Calculated properties

compound, space group, case, theory, density of states within about 0.2 eV of the Fermi level [states/eV per atom]
tetragonal Al2CoCu, "I4/mmm, tetragonal", -, WC, 0.492
A15 GeV3, -, "ε_[110] = +3%, uniaxial", HSE06, 0.903